Task: estimate the r2SCAN+U result for chromium arsenate (Pnma).
Answer: VBM offset between the two spin channels 1.03 eV and absolute difference between majority- and minority-spin CBM energies 0.62 eV

Task: estimate the r2SCAN+U+rVV10 result for MnH₂F₆ (C2/c).
Answer: VBM offset between the two spin channels 0.33 eV and absolute difference between majority- and minority-spin CBM energies 1.07 eV

Q: What does r2SCAN+U give for UGaCl₅ (C2/c)?
A: The VBM offset between the two spin channels is 0.42 eV and the absolute difference between majority- and minority-spin CBM energies is 0.97 eV.

Q: What does r2SCAN+U+rVV10 give for Cu2PuCl8 (P-1)?
A: The VBM offset between the two spin channels is 0.21 eV and the absolute difference between majority- and minority-spin CBM energies is 1.09 eV.

Q: What does DFT (r2SCAN) give for KGdP4O12 (P21/c)?
A: The VBM offset between the two spin channels is 0.03 eV and the absolute difference between majority- and minority-spin CBM energies is 0.97 eV.

Task: estimate the r2SCAN+rVV10 result for C₆H₁₂CuN₄OS₂ (Cc).
Answer: VBM offset between the two spin channels 0.11 eV and absolute difference between majority- and minority-spin CBM energies 2.71 eV

Q: What does r2SCAN+U give for Ac2MgCrO6 (P21/c)?
A: The VBM offset between the two spin channels is 0.66 eV and the absolute difference between majority- and minority-spin CBM energies is 1.47 eV.

Task: estimate the r2SCAN+rVV10 result for C₁₆H₃₂CuN₁₄O₆ (P1̄).
Answer: VBM offset between the two spin channels 0.55 eV and absolute difference between majority- and minority-spin CBM energies 0.71 eV

Q: What does DFT (r2SCAN) give for GdSeO₄Cl (C2/m)?
A: The VBM offset between the two spin channels is 0.05 eV and the absolute difference between majority- and minority-spin CBM energies is 0.14 eV.

Task: estimate the DFT (r2SCAN) result for Am₆Al₂SiS₁₄ (P3).
Answer: VBM offset between the two spin channels 0.71 eV and absolute difference between majority- and minority-spin CBM energies 2.62 eV

Q: What does r2SCAN+U give for ZnHgCuF₆ (C2/c)?
A: The VBM offset between the two spin channels is 0.24 eV and the absolute difference between majority- and minority-spin CBM energies is 0.03 eV.

Q: What does r2SCAN+rVV10 give for TiAlBa₂Te₅ (Cmc2₁)?
A: The VBM offset between the two spin channels is 0.40 eV and the absolute difference between majority- and minority-spin CBM energies is 0.33 eV.

Task: estimate the r2SCAN+rVV10 result for C₁₈H₁₀Cl₈CuF₄N₂S₂ (P1̄).
Answer: VBM offset between the two spin channels 0.55 eV and absolute difference between majority- and minority-spin CBM energies 1.27 eV

Q: What does DFT (r2SCAN) give for Yb₂C₃N₆ (R3̄c)?
A: The VBM offset between the two spin channels is 0.18 eV and the absolute difference between majority- and minority-spin CBM energies is 4.12 eV.

Q: What does r2SCAN+U give for Tb2CuB8O16 (P21/c)?
A: The VBM offset between the two spin channels is 0.10 eV and the absolute difference between majority- and minority-spin CBM energies is 2.75 eV.

Task: estimate the DFT (r2SCAN) result for Re₂Y₅O₁₂ (C2/m).
Answer: VBM offset between the two spin channels 0.30 eV and absolute difference between majority- and minority-spin CBM energies 0.20 eV